Task: estimate the rev-vdW-DF2 result for W4S6TeSe (space group Pm, monoclinic) (remark: doubtful).
Answer: electron effective mass 0.66 electron masses

Task: estimate the DFT (r2SCAN) result for CuSn2GaO4 (space group C2/m).
Answer: electron effective mass 0.84 electron masses

Task: estimate the rVV10 result for a nanosheet of SbSeCl (space group C2/m, monoclinic) (1 layer thick) (remark: doubtful).
Answer: electron effective mass 0.26 electron masses

Q: What does AM05 give for MgZnPb4Sn2Se4S4 (space group Pm, monoclinic)?
A: The electron effective mass is 0.25 electron masses.

Task: estimate the mTASK result for Rb2Na2Cd2TeSe3 (space group Pm, monoclinic).
Answer: electron effective mass 0.39 electron masses

Q: What does DFT (LDA) give for SrBeSbH (space group P3m1)?
A: The electron effective mass is 0.57 electron masses.

Task: estimate the DFT (r2SCAN) result for Ba4BiI5 (space group Immm, orthorhombic).
Answer: electron effective mass 0.45 electron masses

Task: estimate the DFT (r2SCAN) result for Ba2SiSe2S2 (space group P21/m, monoclinic).
Answer: electron effective mass 0.58 electron masses

Task: estimate the DFT (r2SCAN) result for Cd4HgSeTe4 (space group Imm2, orthorhombic).
Answer: electron effective mass 0.06 electron masses

Q: What does DFT (PBEsol) give for BaCaCdPAs (space group Cmc21, orthorhombic)?
A: The electron effective mass is 0.33 electron masses.

Q: What does DFT (r2SCAN) give for NaLiCa2In2F12 (space group P3, trigonal)?
A: The electron effective mass is 0.60 electron masses.

Q: What does DFT (r2SCAN) give for Ba2Ag2Cu2SeS3 (space group Cm, monoclinic) (remark: doubtful)?
A: The electron effective mass is 0.51 electron masses.

Task: estimate the LMBJ result for CaGa2As2O7 (space group R32, rhombohedral).
Answer: electron effective mass 1.71 electron masses

Task: estimate the DFT (PBEsol) result for InAl2Ga3PAs5 (space group Cm).
Answer: electron effective mass 0.05 electron masses

Q: What does HISS give for a sheet of CuC4N2H4Cl2 (space group C2/m) (3 layers) (remark: doubtful)?
A: The electron effective mass is 8.42 electron masses.

Task: estimate the DFT (LDA) result for MgSnSi2O6 (space group R3, rhombohedral) (remark: doubtful).
Answer: electron effective mass 1.53 electron masses

Q: What does DFT (PBEsol) give for ScBiO4 (space group P2/c, monoclinic)?
A: The electron effective mass is 0.35 electron masses.

Q: What does DFT (PBEsol) give for zeta-niobium pentoxide?
A: The electron effective mass is 1.22 electron masses.
Measurements on Nb2O5 (phase not stated) find an electron mass of 3 m_e (density-of-states).

Q: What does DFT (PBEsol) give for SrNiTeO6 (space group P312, trigonal)?
A: The electron effective mass is 2.04 electron masses.

Task: estimate the DFT (PBEsol) result for ZnCd5Se3TeS2 (space group Pm, monoclinic).
Answer: electron effective mass 0.06 electron masses

Q: What does TASK give for MgAl2GeO6 (space group C2/c, monoclinic)?
A: The electron effective mass is 0.58 electron masses.

Task: estimate the TASK result for Mg4Cd3Hg3S2Se8 (space group Pm, monoclinic).
Answer: electron effective mass 0.17 electron masses

Task: estimate the DFT (PBEsol) result for LiNaPb2Br5Cl (space group P1, triclinic).
Answer: electron effective mass 1.10 electron masses

Task: estimate the DFT (r2SCAN) result for CdBe2Se2S (space group Cc).
Answer: electron effective mass 0.26 electron masses